Calculated properties

Within r2SCAN meta-GGA, Si substituting for Al (Si_Al) (site 1 of 2) in triclinic Al3Ru5Ta2 (No. 2) (substitution level 1/9) is found to have a density of states within about 0.4 eV of the Fermi level of 0.319 states/eV per atom.

Within r2SCAN meta-GGA, neutral antisite Nb on the Co sublattice (Nb_Co) in cubic AgCo4Nb (No. 216) (supercell of 24 atoms) is found to have a density of states within about 0.4 eV of the Fermi level of 0.890 states/eV per atom, a spin polarisation near the Fermi level of -41.97 %, a net spin moment of the cell of 20.62 μB and a largest spin moment on one atom of 1.794 μB.

monoclinic NbS2Se2W (No. 12) was studied in mTASK, where its density of states within about 0.4 eV of the Fermi level equals 0.399 states/eV per atom.

tetragonal TaW3 (No. 123) was studied in r2SCAN meta-GGA, where its density of states within about 0.4 eV of the Fermi level equals 0.381 states/eV per atom.

Within r2SCAN meta-GGA, Se substituting for S (site 2 of 7) in TiSn3S7Te (P3m1) (1 in 21) is found to have a density of states within about 0.4 eV of the Fermi level of 0.269 states/eV per atom.

tetragonal Ir2RuZr (No. 123) was studied in mBEEF, where its density of states within about 0.4 eV of the Fermi level equals 0.950 states/eV per atom.

Ag substituting for Cu (site 1 of 2) in RhCu3 (I4/mmm) (1 in 24) was studied in r2SCAN+rVV10, where its density of states within about 0.4 eV of the Fermi level equals 0.804 states/eV per atom.

A neutral Al vacancy defect (v_Al) in tetragonal AlCu2Te4Zn (No. 121) (supercell of 32 atoms) was studied in HSE06 hybrid DFT, where its density of states within about 0.4 eV of the Fermi level equals 0.455 states/eV per atom.

tetragonal Al5PdZr (No. 123) was studied in HSE06 hybrid DFT, where its density of states within about 0.4 eV of the Fermi level equals 0.317 states/eV per atom.

Within AM05, trigonal AgAlY (No. 156) is found to have a density of states within about 0.4 eV of the Fermi level of 0.630 states/eV per atom.

orthorhombic NbPtSi (No. 62) was studied in TASK, where its density of states within about 0.4 eV of the Fermi level equals 0.491 states/eV per atom.

Within HSE06 hybrid DFT, K substituting for Ba in BaCa3Ir (R-3m) (1 in 7) is found to have a density of states within about 0.4 eV of the Fermi level of 0.595 states/eV per atom.

tetragonal AsCoCu (No. 129) was studied in r2SCAN meta-GGA, where its density of states within about 0.4 eV of the Fermi level equals 0.578 states/eV per atom, its spin polarisation near the Fermi level equals 21.24 % and its largest spin moment on one atom equals 0.620 μB.

Within HSE12, Cu substituting for Zn (14-fold site) in Ir4Zn3Si (I4/mmm) (1 in 12) is found to have a density of states within about 0.4 eV of the Fermi level of 0.204 states/eV per atom.

tetragonal Hf3Te2 (No. 139) was studied in DFT-LDA, where its density of states within about 0.4 eV of the Fermi level equals 0.630 states/eV per atom.

As substituting for Bi (As_Bi) in trigonal Bi2CuZr6 (No. 157) (substitution level 1/6) was studied in HSE12, where its density of states within about 0.4 eV of the Fermi level equals 0.520 states/eV per atom.

cubic Co2Hf (No. 227) was studied in DFT-LDA, where its density of states within about 0.4 eV of the Fermi level equals 1.278 states/eV per atom.

Si substituting for Al (Si_Al) in FeSi-type AlPd (substitution level 1/16) was studied in DFT (PBEsol), where its density of states within about 0.4 eV of the Fermi level equals 0.210 states/eV per atom.

Within HSE06 hybrid DFT, a neutral In vacancy defect (v_In) in monoclinic As2InSr2 (No. 9) (supercell of 30 atoms) is found to have a density of states within about 0.4 eV of the Fermi level of 0.144 states/eV per atom.

monoclinic Nb3O8V (No. 12) was studied in r2SCAN meta-GGA, where its density of states within about 0.4 eV of the Fermi level equals 0.287 states/eV per atom, its spin polarisation near the Fermi level equals 24.07 % and its largest spin moment on one atom equals 2.329 μB.

cubic InPd2Zn (No. 225) was studied in vdW-DF-C09, where its density of states within about 0.4 eV of the Fermi level equals 0.344 states/eV per atom.

Within DFT (PBEsol), In substituting for Ga (In_Ga) (site 1 of 3) in orthorhombic CuGa8Mg2 (No. 65) (substitution level 1/24) is found to have a density of states within about 0.4 eV of the Fermi level of 0.376 states/eV per atom.

Within HSE06 hybrid DFT, a neutral H interstitial defect (H_i) in tetragonal GaSrY (No. 129) (supercell of 24 atoms) (remark: doubtful: the cells may differ in a second way, such as a distortion that only some of them made, so their differences needn't come from the stated change) is found to have a density of states within about 0.4 eV of the Fermi level of 0.296 states/eV per atom.

Within r2SCAN meta-GGA, N substituting for C (N_C) in tetragonal CCoGd (No. 131) (substitution level 1/8) is found to have a density of states within about 0.4 eV of the Fermi level of 0.491 states/eV per atom, a spin polarisation near the Fermi level of -26.14 %, a net spin moment of the cell of 64.02 μB and a largest spin moment on one atom of 6.955 μB.

orthorhombic LiRh4Sn7 (No. 74) (large pair separation) was studied in DFT (PBEsol), where its density of states within about 0.4 eV of the Fermi level equals 0.428 states/eV per atom.

Within optB88-vdW, In substituting for Ga (In_Ga) in orthorhombic GaLaPd4 (No. 65) (substitution level 1/6) is found to have a density of states within about 0.4 eV of the Fermi level of 0.356 states/eV per atom.

Co substituting for Cu (Co_Cu) in orthorhombic Cu2GeSe3 (25% Co substitution) was studied in MGGAC, where its density of states within about 0.4 eV of the Fermi level equals 0.169 states/eV per atom, its spin polarisation near the Fermi level equals -33.69 %, its net spin moment of the cell equals 2.179 μB and its largest spin moment on one atom equals 2.110 μB.

tetragonal Fe2Se4Sr (No. 87) was studied in HSE06 hybrid DFT, where its density of states within about 0.4 eV of the Fermi level equals 0.342 states/eV per atom, its spin polarisation near the Fermi level equals 65.63 % and its largest spin moment on one atom equals 3.073 μB.

Within HSE06 hybrid DFT, Pb substituting for Sn (Pb_Sn) in orthorhombic Ag2HgLa4Sn (No. 47) (substitution level 1/4) is found to have a density of states within about 0.4 eV of the Fermi level of 0.749 states/eV per atom.

Within HSE06 hybrid DFT, a neutral Ti vacancy (site 3 of 3) in ZrTi3Fe4 (P4/mmm) (32-atom cell) (remark: doubtful) is found to have a density of states within about 0.4 eV of the Fermi level of 0.266 states/eV per atom.

A neutral C vacancy defect (v_C) (site 3 of 5) in orthorhombic C7GeSi8 (No. 25) (supercell of 32 atoms) was studied in PBEsol+D3(BJ)-ATM, where its density of states within about 0.4 eV of the Fermi level equals 0.097 states/eV per atom.

Within WC, neutral antisite Ta on the Nb sublattice (Ta_Nb) in tetragonal Al3Co3NbTa (No. 99) (supercell of 32 atoms) is found to have a density of states within about 0.4 eV of the Fermi level of 0.896 states/eV per atom, a spin polarisation near the Fermi level of 1.02 %, a net spin moment of the cell of 4.55 μB and a largest spin moment on one atom of 0.442 μB.